When a surface Zn atom (bonded to 3 O, and to Cl of the adsorbate; level with the adsorbate-free surface's top heavy atom; Zn-O 1.89 to 2.00 Å, Zn-adsorbate Cl 2.46 Å) beside reacted HCl (split into Cl (on Zn) and H (on O)) on pristine wurtzite ZnO(10-10) (coverage = 0.75/nm2) is calculated with HSE06 ΔSCF on r2SCAN+rVV10 geometries (remark: its lab check passed, but had no case like this; other products may be lower), the zinc 2p3/2 core-electron binding energy shift (ΔCEBE) from the same level in the substrate is 0.37 eV.